Simulation summary

Formula	Space group	System	Theory	Remark	Result	experiment
IrNiCuAl3	P4mm	neutral Al on the Ir site (Al_Ir), calculated in a cell of 24 atoms	DFT-PBE	-	max. displacement of host atoms 0.095 Å	-
ferroelectric lithium tantalate	-	(11-20) surface plane, slab thickness = 5.1 Å	PBE0@PBE	-	calculated energy gap 6.44 eV	bulk LiTaO3 (R3c): band gap = 4.7 eV
Ga2AlIn3P4As2	Cm	-	DFT-PBEsol	-	enthalpy of formation -0.29 eV/atom	-
GeSi3	P3m1	P substituting for Ge (site 3 of 3), 1 in 9	SCAN	doubtful	total spin moment ms of the cell 0.321 Bohr magnetons; highest spin moment of any atom 0.022 Bohr magnetons	-